* Al6 P5 Sb1(100) slab (C2), 17.7 Å slab: r2SCAN+D3(BJ) ionization energy 5.50 eV
* InGaAs2, (110) film, about 8 Å thick, with Sb for the outermost As: DFT-r2SCAN ionization energy 4.62 eV
* Hf2 S3 Se3 Zr1 (P31m), sheet, 3-layer: HSEsol+SOC (remark: doubtful) ionization energy 6.25 eV
* half-Heusler lithium zinc arsenide(110) slab, 4.2 Å slab: rev-vdW-DF2 ionization energy 4.31 eV
* Ag2 Ge1 Hg1 S3 Se1(010) slab (Cm), 7.9 Å slab: HISS+SOC ionization energy 7.14 eV
* Ge4 S1 Se2 Te1, sheet: SG4 ionization energy 4.18 eV
* CuZnGaSe3 (Cm), (010) surface, 5.9 Å film: HISS ionization energy 6.17 eV
* Pb5 S7 Sn2(010) slab (P-1), 13.0 Å slab: HSE12s ionization energy 4.57 eV
* C2 Ca1 Co1 Fe1(100) slab (I-4m2), 6.8 Å slab: DFT-r2SCAN ionization energy 4.34 eV
* Ag2 S2 Se1 Te1(010) slab (Cmc21), 12.6 Å slab: DFT-r2SCAN ionization energy 5.63 eV
* cesium dibromoiodide(11-20) slab (R-3m), 16.1 Å slab: DFT-r2SCAN ionization energy 6.09 eV
* Mo4 S8 Se2 Ti1, sheet: DFT (LDA) (remark: doubtful) ionization energy 5.99 eV
* hafnium germanate(110) slab (I41/amd), 11.8 Å slab: DFT-HSE06 ionization energy 8.94 eV
* Zr2N2O (I4/mmm), (101) surface, 11.3 Å film: DFT-HSE06 ionization energy 5.51 eV
* Ag1 F6 Fe1 K1(100) slab (C2), 8.8 Å slab: optB88-vdW ionization energy 7.10 eV
* At2 Bi3 Li1 O4(110) slab (Amm2), 4.0 Å slab: DFT-PBEsol ionization energy 5.10 eV
* Cl6 Mn1 Rh1 (C2), sheet, 1L: rev-vdW-DF2 ionization energy 6.43 eV
* Al3 Ga1 In1 P5(010) slab (Imm2), 7.8 Å slab: DFT-PBEsol ionization energy 5.48 eV
* Cu1 K4 Rb1 Sb2(11-20) slab (R-3m), 11.8 Å slab: r2SCAN+D4 ionization energy 2.54 eV
* Mo1 S2 Te2 W1, sheet: DFT (LDA) (remark: doubtful) ionization energy 4.58 eV
* CsBeF3 (P212121), (001) surface, 12.9 Å film: HISS ionization energy 9.57 eV
* As2 Co1 O6(10-11) slab (P-31m), 12.1 Å slab: r2SCAN+rVV10 (remark: not the ground state) ionization energy 6.85 eV
* Be1 S2 Zn1(100) slab (Pna21), 12.4 Å slab: DFT (LDA) ionization energy 6.40 eV
* Ba2 Ge1 O2 Te2(010) slab (P21/m), 9.6 Å slab: HSE03 ionization energy 5.24 eV